## La2Rh4PtSb3 in P-4m2
DFT (r2SCAN) results
density: 9.92 g/cm³

## Sr6InRu2O12 in C2/m
DFT (r2SCAN) results
nearest neighbours (Ru–O): 1.93 Å
nearest neighbours (In–O): 2.11 Å
nearest neighbours (Sr–O): 2.36 Å

## MgAg12In3 in P4/mmm
DFT (r2SCAN) results
mean Bader charge (Mg): 1.57 e
mean Bader charge (Ag): -0.24 e
mean Bader charge (In): 0.43 e

## Ag6Ga8Sn in R-3
DFT (r2SCAN) results
absorption of a small sphere in water (400 to 700 nm): 8.3 μm²/μm³
absorption of a small sphere in water (700 to 1350 nm): 1.7 μm²/μm³